* the CsCl-type RuAl(110) / 14.3 O atoms per nm² / CsCl-type RuAl(110) junction, listed from the bottom up, close-packed rows parallel: PBEsol + Landauer transport (remark: the same calculation in r2SCAN missed its lab check on sharp joins of pure metals; an idealized interface; its magnetic state is unsure; a lower structure may exist) spin-up specific resistance 12.0 fΩ m², spin-down areal resistance 12.0 fΩ m²
* Ru at the Σ5 (001) twist grain boundary in fcc Cu, substituting for Cu, 3.13 solute atoms per nm²: r²SCAN + Landauer transport (remark: this method missed its lab check on pure metals' clean boundaries; what a magnetic solute adds depends strongly on the functional; the functionals differ on the solute's moment; may not be converged) spin-up specific resistance 0.680 fΩ m², spin-down areal resistance 1.51 fΩ m²
* Co at the Σ7 [0001] symmetric tilt grain boundary with (213̄0) boundary plane in hcp Ru, substitutional solute on the Ru site, 1.64 atoms nm⁻²: LDA + Landauer transport (remark: the same calculation in r2SCAN missed its lab check on pure metals' clean boundaries; what a magnetic solute adds depends strongly on the functional; the functionals differ on the solute's moment; may not be converged) spin-up specific resistance 1.12 fΩ m², spin-down areal resistance 1.14 fΩ m²
* cobalt at a Σ7 (321)[1̄11] symmetrical tilt grain boundary in face-centered cubic rhodium, substitutional solute on the Rh site, 3.7 atoms nm⁻²: PBEsol + Landauer transport (remark: the same calculation in r2SCAN missed its lab check on pure metals' clean boundaries; what a magnetic solute adds depends strongly on the functional; may not be converged) spin-up specific resistance 0.894 fΩ m², spin-down areal resistance 1.02 fΩ m²